DFT results

We ran DFT-PBEsol on a (110)-oriented surface of CdSm (Pm3̄m) (thickness t = 5.5 Å) and found that its magnetic moment is 3.24 μB per atom.

When Cd (Fm-3m) is calculated with DFT-PBE, the density of states within about 0.4 eV of the Fermi level is 0.373 states/eV per atom, the elastic constant C11 is 59.37 GPa, the elastic constant C12 is 31.13 GPa, the elastic constant C44 is -2.76 GPa, the shear modulus (Hill average) is 6.00 GPa and the Young's modulus (Hill average) is 17.28 GPa. Experimentally, Cd (A3, P63/mmc) has a Young's modulus of 49.9 GPa. Experimentally, Cd (hexagonal, P63/mmc) has a shear modulus of 24 GPa.

We ran RPBE on lead incorporated on the cobalt sublattice in NiCo₂S₄ (nickel cobalt sulfide) (I4₁/amd) (sublattice concentration 1/8) (remark: doubtful: it includes the strain energy of another functional's geometry) and found that its substitution energy is 2.36 eV.

When the (100) surface of FeYAsS (P4/nmm) (8.9 Å film) is calculated with DFT-PBE, the magnetic moment is 0.52 μB per atom.

We ran DFT-PBEsol on indium incorporated on the thallium sublattice in TlNaO₂ (R3̄m) (sublattice concentration 1/7) and found that its computed widest gap near the Fermi level is 0.750 eV and its computed gap between filled and empty levels is 0.750 eV.

We ran PET-OMat-S (machine-learned potential) on neutral interstitial arsenic in In₃P₂As (Pmm2) (24-atom cell, chemical potentials of the pure elements) and found that its formation energy is 2.63 eV.

When SnSi₂Ge₃ (Cmc2₁) is calculated with DFT-PBEsol, the bulk modulus is 71 GPa.

We ran PBE0@PBE on a (100)-oriented surface of Si₂CN₄ (Aea2) (thickness t = 5.5 Å) and found that its electron affinity is 2.00 eV.

We ran PBE+D3 on a neutral sodium vacancy defect (10-fold site) in Na₅Ag₃O₄ (I4/mmm) (supercell of 24 atoms) (remark: doubtful: the moment doesn't fit the electron count, so bands are partly filled on this k-mesh) and found that its net spin moment of the cell is 0.678 μB and its largest spin moment on one atom is 0.249 μB.

When a freestanding sheet of NbTaPdSe₆ (Cm) (2 ML) is calculated with rVV10, the cleavage energy is 0.45 J/m².

We ran DFT-PBE on tin incorporated on the aluminum sublattice (next to 8 Al and 4 Mo) in Al₆MoNb (P4/mmm) (sublattice concentration 1/24) and found that its lattice constant a is 3.857 Å, its lattice constant c is 8.522 Å, its mean distance from the doped site to its 12 nearest neighbours is 2.887 Å and its change in volume per atom is 1.709 %.

When TiHfSr₂O₆ (I4/m) is calculated with DFT-PBEsol, the volume is 12.6 Å³ per atom.

We ran DFT-PBE on WTe₂CrO₁₂ (Pmm2) (remark: doubtful) and found that its formation energy is -1.21 eV per atom.

When a (001) surface slab of PdSr₂O₃ (about 13 Å thick, with barium in place of the outermost strontium) is calculated with DFT-PBEsol, the electron affinity is 2.05 eV.

We ran PET-OMat-S (machine-learned potential) on a (111)-oriented surface of fluorite-type platinum dialuminide (Fm3̄m) (thickness t = 6.8 Å) and found that its surface energy is 1.06 J/m².

We ran HSE06@PBE on a (100)-oriented surface of tetragonal hafnia (thickness t = 5.4 Å) and found that its electron affinity is 1.75 eV. In experiments on HfO2 (phase not stated), the electron affinity is 2.5 eV.

When a (112̄0)-oriented surface of GaInPAs (P3m1) (thickness t = 4.1 Å) is calculated with PBE+D4 (remark: doubtful: it includes the strain energy of another functional's geometry), the surface energy is 0.59 J/m².

We ran r²SCANh on a neutral nitrogen vacancy defect (site 3 of 4) in AlIn₃N₄ (P3m1) (supercell of 32 atoms) (remark: doubtful) and found that its net spin moment of the cell is 1 μB.

We ran MACE-MPA-0 (machine-learned potential) on a (110)-oriented surface of B2 AgSc (Pm3̄m) (thickness t = 9.6 Å) and found that its surface energy is 1.05 J/m².

When a freestanding sheet of 3R-molybdenum diselenide (4 ML) is calculated with PBE+D3(BJ), the cleavage energy is 0.57 J/m².

We ran DFT-PBE on AlGa₃As₂Sb₂ (P3m1) and found that its lowest optical phonon at the zone centre (negative if imaginary) is 38.17 cm⁻¹.

When a (101̄0)-oriented surface of CoNiS₂ (P3̄m1) (thickness t = 11.6 Å) is calculated with MACE-MPA-0 (machine-learned potential), the surface energy is 0.34 J/m².

We ran PBE+D3(BJ) on Cd₃ZnMgO₅ (Cm) (remark: doubtful: it includes the strain energy of another functional's geometry) and found that its formation energy is -1.39 eV per atom.

When a neutral sodium vacancy defect (site 4 of 7) in Al₃Na₇O₈ (P1̄) (supercell of 36 atoms) is calculated with DFT (r2SCAN), the mean outward shift of the defect site's first shell of neighbours is 0.200 Å and the largest shift of a host atom is 0.307 Å.